First-principles data

a-SiO2 (4.1 OH/nm²), reaction [C2H3O2]* + Ru(dmbd)(CO)3 → [C2H3O2]Ru(dmbd)(CO)2* + CO (Ru(dmbd)(CO)3 = tricarbonyl(2,3-dimethylbutadiene)ruthenium) at a full inhibitor layer of acetic acid (bound by AcOH + OH* → C2H3O2* + H2O; 3.4 per nm²), less one molecule per cell,, 1.45 nm² surface unit cell, gas-phase pressure of 10 Pa; transition-state theory on r2SCAN+rVV10 (remark: not checked against measurements; an unconfirmed saddle; one patch of a glass that a learned potential made; the slab has a lower form; with estimated vibrations); Arrhenius activation energy of the reaction from the adsorbed state (250 °C): 1.70 eV; log10 of the prefactor of the reaction from the adsorbed state in s⁻¹ (250 °C): 14.0; log10 of the rate constant of the reaction from the adsorbed state in s⁻¹ (250 °C): -2.4; log10 of the reverse rate constant in s⁻¹ (250 °C): 9.0; log10 of the reaction probability per collision (250 °C): -14.8
a-Al2O3 (7.2 OH/nm²), reaction C6H6N* + H2O → aniline + OH* at a full inhibitor layer of aniline (bound by aniline + OH* → C6H6N* + H2O; 4.5 per nm²), 1.11 nm² surface unit cell, gas-phase pressure of 10 Pa; transition-state theory on r2SCAN+rVV10 (remark: this method missed its lab check on layers' densities and losses; a higher saddle may lie on the way; one patch of a glass that a learned potential made; the slab has a lower form); Arrhenius activation energy of the reaction from the adsorbed state (250 °C): 1.24 eV; log10 of the prefactor of the reaction from the adsorbed state in s⁻¹ (250 °C): 13.1; log10 of the rate constant of the reaction from the adsorbed state in s⁻¹ (250 °C): 1.1; log10 of the reverse rate constant in s⁻¹ (250 °C): 4.0; log10 of the reaction probability per collision (250 °C): -7.1
bare Pt(111), reaction HfCpCl3 → HfCl3* + C5H5* (HfCpCl3 = trichloro(cyclopentadienyl)hafnium), 1.07 nm² cell, gas at 10 Pa; transition-state theory on optB88-vdW//r2SCAN+rVV10 (remark: r2SCAN+rVV10 missed its lab check on sticking probabilities; a lower path may exist; its electronic state is in doubt; the saddle covers only part of the step; with estimated vibrations); Arrhenius activation energy of the reaction from the adsorbed state (250 °C): 0.69 eV; log10 of the rate constant of the reaction from the adsorbed state in s⁻¹ (250 °C): 6.1; log10 of the reverse rate constant in s⁻¹ (250 °C): -8.0; log10 of the reaction probability per collision (250 °C): 0.0
clean TiN(100) surface, reaction [C5H7O2]* + Ru(PhEt)(Et-chd) → [C5H7O2]Ru(PhEt)* + Et-chd (Ru(PhEt)(Et-chd) = (1-ethyl-1,4-cyclohexadiene)(ethylbenzene)ruthenium) at a full inhibitor layer of acetylacetone (enol) (bound by Hacac → C5H7O2* + ½ H2; 3.4 per nm²), less one molecule per cell,, 1.78 nm² surface unit cell, gas-phase pressure of 10 Pa; transition-state theory on r2SCAN+rVV10 (remark: not checked against measurements; a higher saddle may lie on the way; from a constrained structure, not a true saddle; its electronic state is in doubt; with estimated vibrations); Arrhenius activation energy of the reaction from the adsorbed state (250 °C): 2.26 eV; log10 of the prefactor of the reaction from the adsorbed state in s⁻¹ (250 °C): 13.9; log10 of the rate constant of the reaction from the adsorbed state in s⁻¹ (250 °C): -7.9
bare W(110), reaction HfI4 → HfI3* + I* at a full inhibitor layer of pyridine (bound by pyridine → C5H4N* + ½ H2; 4.7 per nm²), less one molecule per cell,, 1.48 nm² cell, gas at 10 Pa; transition-state theory on optB88-vdW//r2SCAN+rVV10 (remark: not checked against measurements; from a constrained structure, not a true saddle; the inhibitors move aside, over an unknown barrier; the rate leaves out the wait in a deeper state, so may be far too fast; the top may be a constrained point on the way into the layer; with estimated vibrations); Arrhenius activation energy of the reaction from the adsorbed state (250 °C): 0.30 eV; log10 of the rate constant of the reaction from the adsorbed state in s⁻¹ (250 °C): 9.4; log10 of the reverse rate constant in s⁻¹ (250 °C): 0.5; log10 of the reaction probability per collision (250 °C): -0.6
a-Ta2O5 (4.7 OH/nm²), reaction O-[C3H9Si]* + Hf(NMe2)4 → O-Hf(NMe2)3* + [C3H9Si]NMe2 (Hf(NMe2)4 = tetrakis(dimethylamido)hafnium) at a full inhibitor layer of (dimethylamino)trimethylsilane (bound by SiMe3(NMe2) + H* → SiC3H9* + C2H7N; 3.9 per nm²), 1.27 nm² surface unit cell, gas-phase pressure of 10 Pa; transition-state theory on ωB97M-V//r2SCAN+rVV10 (remark: not checked against measurements; from a constrained structure, not a true saddle; one patch of a glass that a learned potential made; the slab has a lower form; with estimated vibrations); Arrhenius activation energy of the reaction from the adsorbed state (250 °C): 3.12 eV; log10 of the rate constant of the reaction from the adsorbed state in s⁻¹ (250 °C): -21.6; log10 of the reaction probability per collision (250 °C): -34.0
bare Cu(111) surface, reaction HfCp(OMe)3 → C8H13HfO3* + H* (by C-H scission; HfCp(OMe)3 = (cyclopentadienyl)trimethoxohafnium), 0.88 nm² surface unit cell, gas-phase pressure of 10 Pa; transition-state theory on rev-vdW-DF2//r2SCAN+rVV10 (remark: this method missed its lab check on sticking probabilities; crowded by its periodic images; with estimated vibrations); Arrhenius activation energy of the reaction from the adsorbed state (250 °C): 1.17 eV; log10 of the rate constant of the reaction from the adsorbed state in s⁻¹ (250 °C): 1.0; log10 of the reverse rate constant in s⁻¹ (250 °C): 3.8; log10 of the reaction probability per collision (250 °C): -12.0
native copper oxide modeled as Cu2O(100) with 5.6 bridging OH nm⁻², reaction O-H* + Ru(EtCp)(dmpd) → O-Ru(EtCp)* + Hdmpd (Ru(EtCp)(dmpd) = (2,4-dimethylpentadienyl)(ethylcyclopentadienyl)ruthenium), 1.43 nm² surface unit cell, gas-phase pressure of 10 Pa; transition-state theory on optB88-vdW//r2SCAN+rVV10 (remark: r2SCAN+rVV10 missed its lab check on sticking probabilities; crowded by its periodic images; the saddle may be that of another motion); Arrhenius activation energy of the reaction from the adsorbed state (250 °C): 1.18 eV; log10 of the rate constant of the reaction from the adsorbed state in s⁻¹ (250 °C): 0.7
amorphous WO3 with 4.1 OH per nm² (a model of tungsten's native oxide), reaction [C4H12NSi]H* + Hf(NMe2)4 → [C4H12NSi]Hf(NMe2)3* + HNMe2 (Hf(NMe2)4 = tetrakis(dimethylamido)hafnium) at a full inhibitor layer of bis(dimethylamino)dimethylsilane (bound by SiMe2(NMe2)2 + 2 H* → SiC4H13N* + C2H7N; 2.0 per nm²), 1.46 nm² cell, gas at 10 Pa; transition-state theory on r2SCAN+rVV10 (remark: not checked against measurements; a structure isn't fully relaxed; from a constrained structure, not a true saddle; one patch of a glass that a learned potential made; the reference layer relaxed to a lower form; with estimated vibrations); Arrhenius activation energy of the reaction from the adsorbed state (250 °C): 1.38 eV; log10 of the prefactor of the reaction from the adsorbed state in s⁻¹ (250 °C): 9.6; log10 of the rate constant of the reaction from the adsorbed state in s⁻¹ (250 °C): -3.8
a-TiO2 (4.1 OH/nm²), reaction O-H* + Ru(tmm)(CO)3 → O-Ru(CO)3(tmm·H)* (Ru(tmm)(CO)3 = tricarbonyl(trimethylenemethane)ruthenium), 1.46 nm² surface unit cell, gas-phase pressure of 10 Pa; transition-state theory on r2SCAN+rVV10 (remark: this method missed its lab check on sticking probabilities; one patch of a glass that a learned potential made); Arrhenius activation energy of the reaction from the adsorbed state (250 °C): 1.09 eV; log10 of the prefactor of the reaction from the adsorbed state in s⁻¹ (250 °C): 12.4; log10 of the rate constant of the reaction from the adsorbed state in s⁻¹ (250 °C): 1.9; log10 of the reverse rate constant in s⁻¹ (250 °C): -0.3; log10 of the forward rate per site in s⁻¹, ignoring the reverse reaction (250 °C): -4.1
amorphous Si3N4 with 4.3×10¹⁴ cm⁻² NH2 and 4.3×10¹⁴ cm⁻² NH, reaction Mo(CO)6 → Mo(CO)5* + CO at a full inhibitor layer of butylamine (bound by BuNH2 → C4H11N*; 1.7 per nm²), 1.16 nm² surface unit cell, gas-phase pressure of 10 Pa; transition-state theory on rev-vdW-DF2//r2SCAN+rVV10 (remark: not checked against measurements; its edge-sharing tetrahedra may be unusually reactive; one patch of a glass that a learned potential made; the reference layer relaxed to a lower form; the slab has a lower form; with estimated vibrations); Arrhenius activation energy of the reaction from the adsorbed state (250 °C): 1.05 eV; log10 of the rate constant of the reaction from the adsorbed state in s⁻¹ (250 °C): 2.4; log10 of the reverse rate constant in s⁻¹ (250 °C): 5.5; log10 of the reaction probability per collision (250 °C): -10.6
a-HfO2 (6.7 OH/nm²), reaction O-H* + MoO2Cl2 → O-MoO2Cl* + HCl at a full inhibitor layer of aniline (bound by aniline + OH* → C6H6N* + H2O; 4.2 per nm²), less one molecule per cell,, 1.19 nm² surface unit cell, gas-phase pressure of 10 Pa; transition-state theory on HSE06-D3(BJ)//r2SCAN+rVV10 (remark: not checked against measurements; a higher saddle may lie on the way; one patch of a glass that a learned potential made; with estimated vibrations); Arrhenius activation energy of the reaction from the adsorbed state (400 °C): 1.28 eV; log10 of the rate constant of the reaction from the adsorbed state in s⁻¹ (400 °C): 3.6; log10 of the reaction probability per collision (400 °C): -5.2
bare Mo(110) surface, reaction HfCpCl3 → C5H4Cl3Hf* + H* (by C-H scission; HfCpCl3 = trichloro(cyclopentadienyl)hafnium), 1.12 nm² surface unit cell, gas-phase pressure of 10 Pa; transition-state theory on optB88-vdW//r2SCAN+rVV10 (remark: r2SCAN+rVV10 missed its lab check on sticking probabilities; a lower path may exist; other bonds change too; the adsorbed molecule has a nearly broken bond; with estimated vibrations); Arrhenius activation energy of the reaction from the adsorbed state (250 °C): 0.50 eV; log10 of the rate constant of the reaction from the adsorbed state in s⁻¹ (250 °C): 8.4
model of the native oxide film on cobalt, wurtzite CoO(0001) with bridging OH at a surface density of 5.7 nm⁻², reaction pyridine → C5H4N* + H* (by C-H scission), 1.40 nm² surface unit cell, gas-phase pressure of 10 Pa; transition-state theory on HSE06-D3(BJ)//r2SCAN+rVV10 (remark: r2SCAN+rVV10 missed its lab check on sticking probabilities; a lower path may exist; includes a rearrangement of the surface; other bonds change too); Arrhenius activation energy of the reaction from the adsorbed state (250 °C): 1.00 eV; log10 of the rate constant of the reaction from the adsorbed state in s⁻¹ (250 °C): 3.3; log10 of the forward rate per site in s⁻¹, ignoring the reverse reaction (250 °C): -0.1
bare Ru(0001), reaction Hf(NMe2)4 → Hf(NMe2)3* + NMe2* (Hf(NMe2)4 = tetrakis(dimethylamido)hafnium) at a full inhibitor layer of 1,2,4-triazole (bound by triazole → C2H3N3*; 3.8 per nm²), less one molecule per cell,, 1.57 nm² cell, gas at 10 Pa; transition-state theory on r2SCAN+rVV10 (remark: not checked against measurements; from a constrained structure, not a true saddle; the inhibitors move aside, over an unknown barrier; the rate leaves out the wait in a deeper state, so may be far too fast; the top may be a constrained point on the way into the layer; with estimated vibrations); Arrhenius activation energy of the reaction from the adsorbed state (250 °C): 0.16 eV; log10 of the prefactor of the reaction from the adsorbed state in s⁻¹ (250 °C): 12.1; log10 of the rate constant of the reaction from the adsorbed state in s⁻¹ (250 °C): 10.5; log10 of the reverse rate constant in s⁻¹ (250 °C): 2.9; log10 of the forward rate per site in s⁻¹, ignoring the reverse reaction (250 °C): 4.0
amorphous MoO3 with 4.1 OH per nm² (a model of molybdenum's native oxide), reaction Ru(tmm)(CO)3 → Ru(tmm)(CO)2* + CO (Ru(tmm)(CO)3 = tricarbonyl(trimethylenemethane)ruthenium) at a full inhibitor layer of 3-hexyne (bound by hexyne + H* → C6H11*; 2.7 per nm²), 1.46 nm² cell, gas at 10 Pa; transition-state theory on r2SCAN+rVV10 (remark: not checked against measurements; an unconfirmed saddle; one patch of a glass that a learned potential made; with estimated vibrations); Arrhenius activation energy of the reaction from the adsorbed state (250 °C): 1.90 eV; log10 of the prefactor of the reaction from the adsorbed state in s⁻¹ (250 °C): 13.5; log10 of the rate constant of the reaction from the adsorbed state in s⁻¹ (250 °C): -4.8; log10 of the reverse rate constant in s⁻¹ (250 °C): 10.5; log10 of the reaction probability per collision (250 °C): -18.3